Crystal; Space group; Case; Method; Result
W3Mo2; C2/m; +1.6% biaxial strain in the (001) plane; r2SCAN; calculated Eg 0.0 eV
Pb1 S3 Ti1; Pm-3m; -; WC; DOS within ~0.2 eV of EF 0.313 states/eV per atom